Calculated properties

We ran DFT (PBE) on Ta₃NbO₁₀ (space group Amm2) (-2.4% equibiaxial strain in (001)) and found that its theoretical band gap is 3.0 eV.